Computed values

[MACE-MPA-0 (machine-learned potential)] Rb4IrO4 [C2/m]: incompressibility = 26 GPa